DFT results

We ran HSE on interstitial F next to interstitial F in InGaZnO4 (P2/m) (Ga and Zn ordered in rows, charge -1, spin 1/2, about Cs symmetry, nucleus: O with 2 Ga at 1.91 Å and 1 Zn at 2.24 Å, part of the defect and with the most spin) (remark: this charge is never the stable one) and found that its a_iso(¹⁷O) is -43.5 MHz, its b(¹⁷O) in A∥ = a + 2b is -122 MHz, its CQ(¹⁷O) is -13.9 MHz, its quadrupolar asymmetry parameter ηQ is 0.38, its integrated spin magnetization in the atom's Voronoi volume is 0.801 electrons and its atomic s spin population ρs (PAW sphere) is 0.011 electrons.
When a zinc–oxygen divacancy (V_{Zn}–V_{O}) in B4 zinc monoxide (charge +1, spin 1/2, about C1 symmetry, nucleus: O with 4 Zn at 1.96 to 1.98 Å, 3.02 Å from the atom with the most spin) is calculated with PBEsol on HSE06 geometries, the a_iso(¹⁷O) is -1.14 MHz, the b(¹⁷O) in A∥ = a + 2b is -6.10 MHz, the CQ(¹⁷O) is -0.61 MHz and the integrated spin magnetization in the atom's Voronoi volume is 0.036 electrons.
When Ge on Si's site next to interstitial O in α-quartz SiO2 (P3221) (charge +1, spin 1/2, about C1 symmetry, nucleus: O with 2 Si at 1.59 to 1.63 Å, 3.17 Å from the atom with the most spin) is calculated with DD-PBE0 on HSE06 geometries, the a_iso(¹⁷O) is -6.36 MHz, the b(¹⁷O) in A∥ = a + 2b is -3.31 MHz, the CQ(¹⁷O) is -5.08 MHz and the integrated spin magnetization in the atom's Voronoi volume is 0.015 electrons.
We ran DD-PBE0 on HSE06 geometries on a Zr self-interstitial (Zrᵢ) in baddeleyite (zirconium(IV) oxide) (charge +1, spin 1/2, about C1 symmetry, nucleus: O with 4 Zr at 2.13 to 2.26 Å, 4.7 Å from the atom with the most spin) and found that its a_iso(¹⁷O) is -5.33 MHz, its b(¹⁷O) in A∥ = a + 2b is -2.26 MHz, its CQ(¹⁷O) is -0.61 MHz and its integrated spin magnetization in the atom's Voronoi volume is 0.017 electrons.
When an oxygen–hafnium divacancy (V_{O}–V_{Hf}) in hafnium(IV) oxide (HfO₂) (Pca2₁) (charge -3, spin 1/2, on the O site with 3 Hf at a mean 2.10 Å, about C1 symmetry, nucleus: O with 2 Hf at 1.93 to 1.99 Å, 3.16 Å from the atom with the most spin) is calculated with HSE (remark: the electron may be partly the host's own), the a_iso(¹⁷O) is -10.3 MHz, the b(¹⁷O) in A∥ = a + 2b is -1.46 MHz, the CQ(¹⁷O) is -0.95 MHz, the quadrupolar asymmetry parameter ηQ is 0.68, the integrated spin magnetization in the atom's Voronoi volume is 0.037 electrons and the atomic s spin population ρs (PAW sphere) is 0.001 electrons.
We ran HSE on F on O's site next to a vacancy of Ga in beta-Ga2O3 (C2/m) (charge -1, spin 1/2, on the Ga site with 4 O at a mean 1.84 Å and the O site with 3 Ga at a mean 1.91 Å, about Cs symmetry, nucleus: O with 2 Ga at 1.97 to 1.98 Å, with the most spin) and found that its a_iso(¹⁷O) is -47.6 MHz, its b(¹⁷O) in A∥ = a + 2b is -135 MHz, its CQ(¹⁷O) is -14.6 MHz, its quadrupolar asymmetry parameter ηQ is 0.31, its integrated spin magnetization in the atom's Voronoi volume is 0.931 electrons and its atomic s spin population ρs (PAW sphere) is 0.013 electrons.
We ran r²SCAN on HSE06 geometries on a vacancy of O in HfSiO4 (I41/amd) (charge +1, spin 1/2, about Cs symmetry, nucleus: O with 1 Si at 1.63 Å and 2 Hf at 2.14 to 2.22 Å, 3.47 Å from the atom with the most spin, mean of 2 alike) (remark: this charge is never the stable one; in a test radical the isotropic part was over 25% off the all-electron value) and found that its a_iso(¹⁷O) is -7.26 MHz and its b(¹⁷O) in A∥ = a + 2b is -2.91 MHz.
When interstitial H next to interstitial O in bixbyite In2O3 (Ia-3) (charge 0, spin 1/2, about C1 symmetry, nucleus: O with 4 In at 2.12 to 2.26 Å and 1 O at 2.42 Å, 2.42 Å from the atom with the most spin) is calculated with DD-PBE0 on HSE06 geometries (remark: this charge is never the stable one), the a_iso(¹⁷O) is -29.4 MHz, the b(¹⁷O) in A∥ = a + 2b is -19.2 MHz, the CQ(¹⁷O) is -1.14 MHz and the integrated spin magnetization in the atom's Voronoi volume is 0.109 electrons.
We ran r²SCAN on HSE06 geometries on a vacancy of Al next to a vacancy of O in theta-Al2O3 (C2/m) (charge +1, spin 1, on the Al site with 4 O at a mean 1.77 Å and the O site with 3 Al at a mean 1.83 Å, about C1 symmetry, nucleus: O with 3 Al at 1.79 to 1.94 Å, 4.8 Å from the atom with the most spin) (remark: in a test radical the isotropic part was over 25% off the all-electron value) and found that its a_iso(¹⁷O) is -35.2 MHz and its b(¹⁷O) in A∥ = a + 2b is -37.0 MHz.
We ran PBEsol on HSE06 geometries on a Cu substitutional on Hf (Cu_{Hf}) in ordered Hf₀.₅Zr₀.₅O₂ (Pc) (polar orthorhombic phase, Hf and Zr in alternate (001) planes, charge 0, spin 3/2, about C1 symmetry, nucleus: O with 1 Cu at 1.98 Å, 1 Hf at 2.12 Å and 2 Zr at 2.14 to 2.27 Å, 1.98 Å from the atom with the most spin) (remark: a lower, rearranged state exists) and found that its a_iso(¹⁷O) is -15.2 MHz, its b(¹⁷O) in A∥ = a + 2b is -9.93 MHz, its CQ(¹⁷O) is -3.00 MHz and its integrated spin magnetization in the atom's Voronoi volume is 0.182 electrons.
We ran r²SCAN on HSE06 geometries on a vacancy on the Ti sublattice (V_{Ti}) in tetragonal strontium titanium trioxide (charge -1, spin 1/2, about C1 symmetry, nucleus: O with 1 O at 1.32 Å and 2 Sr at 2.49 to 2.50 Å, part of the defect and with the most spin) (remark: this charge is never the stable one; the state is in doubt; some of the distortion may be the host's own; in a test radical the isotropic part was over 25% off the all-electron value) and found that its a_iso(¹⁷O) is -70.8 MHz and its b(¹⁷O) in A∥ = a + 2b is -86.3 MHz.
We ran PBEsol on HSE06 geometries on H at an interstitial site adjacent to H at an interstitial site (Hᵢ–Hᵢ) in rutile (titanium(IV) oxide) (charge 0, spin 1, about C1 symmetry, nucleus: O with 3 Ti at 1.88 to 2.03 Å, 2.03 Å from the atom with the most spin) and found that its a_iso(¹⁷O) is 2.08 MHz, its b(¹⁷O) in A∥ = a + 2b is -0.88 MHz and its integrated spin magnetization in the atom's Voronoi volume is 0.010 electrons.